At the HSE06+D3(BJ) level, Ir on the Sn site (site 1 of 2) in SnS2 (stannic sulfide) (space group #166) (1 in 12) shows a theoretical max. energy gap near EF of 1.422 eV, a theoretical HOMO-LUMO gap of 0.376 eV, a total spin magnetic moment of the cell of 1 μ_B and a largest local spin magnetic moment μ_spin of 0.468 μ_B. Measurements on undoped SnS2 (phase not stated) find a band gap of 2.18 eV (bulk).

At the HSEsol level, the (010) facet of Pb4SnSe2Te3 (space group #8) (8.9 Å film) shows a valence band maximum below the vacuum level of 5.00 eV.

At the rMS-RPBEl level, the Y-Ni-In compound YNi2In (space group #194) (remark: doubtful: it includes the strain energy of another functional's geometry) shows a formation energy from the elements of -0.40 eV atom⁻¹.

At the GGA-PBEsol level, the (001) facet of Y-Pt compound Y2Pt (space group #62) (13.1 Å film) shows a mean density of states in a window of roughly ±0.4 eV centred on EF of 0.979 states/eV per atom.